Crystal, Space group, Functional, Remark, Result
La₂AgCuO₂S₂, P4̄m2, r2SCAN shifted to the HSE06 gap, -, calculated optical absorption onset relative to Eg 0.06 eV; direct absorption onset at α = 10 μm⁻¹ 3.59 eV; absorption coefficient at 589 nm from direct transitions 0.00 per μm; ideal PCE at 0.5 μm absorber thickness (direct transitions only) 8.9 %
Cs3PaCl7, Cm, r2SCAN+rVV10, -, E_hull 71 meV atom⁻¹; cohesive energy (E_coh) 4.02 eV/atom; volumetric mass density 3.56 g/cm^3; formation enthalpy with spin-orbit coupling -2.345 eV/atom
Ca₂Zn₅Ge₃, Ibam, r²SCAN, -, R at λ = 450 nm 55 %; R at λ = 550 nm 53 %; R at λ = 633 nm 52 %; R at λ = 650 nm 52 %
ZrW₂O₈ (zirconium tungstate), P3̄m1, r2SCAN+rVV10, -, ⟨q_Bader⟩(Zr) 2.81 e; ⟨q_Bader⟩(W) 2.99 e; ⟨q_Bader⟩(O) -1.10 e
Au₃InSn₃, R3̄, r²SCAN, -, g(EF) 0.37 per eV per atom
GdCo₂B₂, I4/mmm, r²SCAN, "metallic, and in good metals electrons carry most of the heat", "κe at room temperature (Wiedemann–Franz, PBEsol) 56 W/m-K; Pugh ratio (K/G) 1.39; longitudinal wave speed cL 6.01 km/s; transverse elastic wave velocity vt 3.64 km/s; average sound velocity 4.02 km/s; Debye temperature 523 K; theoretical minimum κL 1.4 W/m-K"
BaAlAs₂, Immm, r2SCAN+rVV10, -, magnitude of CQ(Al) 5.74 MHz; max. NQR freq. (Al) 1.56 MHz
NiPu₂ZrS₅, Cmc2₁, r²SCAN, -, magnetic moment per atom 0.00 μB per atom
Ba₂SrCaS₄, P2/m, r2SCAN+rVV10 shifted to the HSE06 gap, -, RI (long-wavelength limit) 2.12; high-frequency dielectric constant ε∞ 4.49; optical constant n at 589 nm 2.21; Δn(λ → ∞) 0.008; birefringence Δn at 589 nm 0.012; Vd 16
NbRuRhSn, I4̄m2, r²SCAN, -, imaginary part of the interband dielectric function at 0.5 eV 45; imaginary part of the interband dielectric function at 0.75 eV 30; imaginary part of the interband dielectric function at 1 eV 21; imaginary part of the interband dielectric function at 1.25 eV 29; imaginary part of the interband dielectric function at 1.5 eV 26; imaginary part of the interband dielectric function at 2 eV 28
Mn2Pd2Au3, C2/m, r²SCAN, -, magnetic moment per atom 0.00 μB per atom
ZrTi₃Au₄, P4mm, r²SCAN, -, imaginary part of the interband dielectric function at 0.5 eV 12; imaginary part of the interband dielectric function at 0.75 eV 27; imaginary part of the interband dielectric function at 1 eV 35; imaginary part of the interband dielectric function at 1.25 eV 28; imaginary part of the interband dielectric function at 1.5 eV 29; imaginary part of the interband dielectric function at 2 eV 26
C₁₄H₁₉NO, P2₁, r2SCAN+rVV10, -, ⟨q_Bader⟩(C) 0.14 e; ⟨q_Bader⟩(H) 0.03 e; ⟨q_Bader⟩(O) -1.22 e; ⟨q_Bader⟩(N) -1.31 e
La₄RuPt, C2/c, r²SCAN, -, formation energy per atom -0.58 eV/atom
CoZn₃, I4/mmm, r2SCAN+SOC, -, mL(Co) with spins along the c direction 0.075 μB; orbital magnetic moment of cobalt with spins along [110] 0.072 μB
Ta₂V₃Mo₆, C2/m, r²SCAN, -, shortest Mo–Mo distance 2.63 angstrom; distance between the nearest vanadium and molybdenum atoms 2.64 angstrom; distance between the nearest tantalum and vanadium atoms 2.72 angstrom
C₇H₄N₄O₃Zn, P2₁/c, r2SCAN+rVV10, -, volume 9.8 Å³ per atom
Cs₃BiSe₃, P2₁3, r2SCAN+rVV10, -, calculated minimum direct band gap 2.32 eV; calculated Eg (with SOC) 2.07 eV
Zr5GeSb3, P63/mcm, r²SCAN, -, number of electrons in occupied 5s states per Sb atom 1.5; barycentre of the filled part of the Sb 5s band referenced to the Fermi energy -10.57 eV; number of electrons in occupied 5p states per Sb atom 3.5; barycentre of the filled part of the Sb 5p band referenced to the Fermi energy -4.01 eV
ScPtZn, Cmcm, r²SCAN, -, elastic constant C44 52.1 GPa; elastic constant C55 74.3 GPa; elastic constant C66 51.7 GPa
Sr₃Al₈, Immm, r²SCAN, -, shortest Al–Al distance 2.61 angstrom; distance between the nearest strontium and aluminum atoms 3.40 angstrom
triclinic NaTiSi₂O₆, -, r2SCAN+U, -, conduction-band effective mass 19.00 m_e
Na₂MgMoO₄, P2/m, r2SCAN+U, -, distance between the nearest molybdenum and oxygen atoms 2.00 angstrom; distance between the nearest magnesium and oxygen atoms 2.10 angstrom; distance between the nearest sodium and oxygen atoms 2.33 angstrom
Nb₂VPd, P4/mmm, r²SCAN, -, magnitude of CQ(V) 4.80 MHz; max. NQR freq. (V) 1.03 MHz; electric field gradient Vzz at Pd -8.75 ×10²¹ V/m²; ηQ(Pd) 0.00; magnitude of CQ(Pd) 140 MHz; max. NQR freq. (Pd) 41.9 MHz